{"formula": "Cr(acac)3 adsorbed on α-cristobalite SiO2(101) with 4.9 single silanols per nm²", "case": "molecular adsorption, coverage 0.61 nm⁻²", "xc": "HSE06-D3//r2SCAN+rVV10", "remark": "the same calculation in r2SCAN+rVV10 missed its lab check", "adsorption energy E_ads (negative = exothermic) [eV]": -1.49}
{"formula": "NH3 adsorbed on Si(100)-(2×1), with one NH2 and one H on each dimer, and every NH2 on the same side of the row", "case": "coverage 0.85 per nm², intact", "xc": "ωB97M-V//r2SCAN+rVV10", "remark": "not checked against measurements", "adsorption energy E_ads (negative = exothermic) [eV]": -0.38}
{"formula": "HCHO adsorbed on the (0001) face of ruthenium with an existing adlayer of 1.9 EtCp/nm²", "case": "cell cross-section 1.59 nm^2", "xc": "optB88-vdW//rev-vdW-DF2", "remark": "the same calculation in rev-vdW-DF2 missed its lab check on clean surfaces", "E_ads (negative if bound) [eV]": -1.35}
{"formula": "di-sec-butylamine adsorbed on hydroxylated α-Al2O3(0001), with 15.3 bridging OH per nm²", "case": "molecular adsorption, coverage 0.73 nm⁻²", "xc": "r2SCAN+rVV10", "remark": "not checked against measurements", "adsorption energy E_ads (negative = exothermic) [eV]": -0.93}
{"formula": "SiH3CH3(ads) on NiSi2(111) with Si termination", "xc": "optB88-vdW//rev-vdW-DF2", "remark": "the same calculation in rev-vdW-DF2 missed its lab check", "E_ads (negative if bound) [eV]": -0.35, "formation energy w.r.t. CH4(g) + SiH4(g) + H2(g) [eV]": -0.10}
{"formula": "HCHO* on Al-terminated θ-CuAl2(001)", "xc": "r2SCAN+rVV10//rev-vdW-DF2", "remark": "the same calculation in rev-vdW-DF2 missed its lab check", "E_ads (negative if bound) [eV]": -2.84, "formation energy w.r.t. CH4(g) + H2O(g) + H2(g) [eV]": -0.23}
{"formula": "TiCl4 adsorbate on a clean GaAs(110) substrate", "case": "molecular adsorption, coverage 0.74 nm⁻²", "xc": "r2SCAN+rVV10", "remark": "this method missed its lab check", "adsorption energy E_ads (negative = exothermic) [eV]": -0.96}
{"formula": "Mo(C6H6)2 adsorbed on bare θ-TaN(0001), ending in Ta", "case": "coverage 1.12 per nm², intact", "xc": "vdW-DF2", "remark": "the same calculation in r2SCAN+rVV10 missed its lab check; partly dissociated, with a bond stretched by over 18%; the surface is metastable, as it has a lower form", "adsorption energy E_ads (negative = exothermic) [eV]": -1.90}
{"formula": "AlMe2Cl adsorbed on hydroxylated monoclinic HfO2(001), with 7.6 bridging OH per nm²", "case": "molecular adsorption, coverage 0.95 nm⁻²", "xc": "ωB97M-V//r2SCAN+rVV10", "remark": "not checked against measurements; counts from the monomer, though the vapour can be largely dimers", "adsorption energy E_ads (negative = exothermic) [eV]": -2.32}
{"formula": "Al/Rh-terminated RhAl(110) with adsorbed PF3", "xc": "optB88-vdW//rev-vdW-DF2", "remark": "the same calculation in rev-vdW-DF2 missed its lab check", "E_ads (negative if bound) [eV]": -1.70, "formation energy w.r.t. HF(g) + PH3(g) + H2(g) [eV]": -3.24}
{"formula": "O3 on the (111) surface of iridium precovered with 5.8 oxygen atoms per nm²", "case": "cell cross-section 1.03 nm^2", "xc": "rev-vdW-DF2", "remark": "this method missed its lab check on clean surfaces; an adsorbed state may be short-lived; it may split as it lands", "E_ads (negative if bound) [eV]": -2.47, "adsorption energy relative to that on the clean surface (positive = destabilized) [eV]": 0.21}
{"formula": "NH3 on the 2×1 Ge(100) surface, each dimer half OH- and half H-terminated, with the OH ends all on one side of the row", "case": "molecular adsorption, coverage 0.78 nm⁻²", "xc": "RPBE-D3//r2SCAN+rVV10", "remark": "not checked against measurements", "adsorption energy E_ads (negative = exothermic) [eV]": -0.62}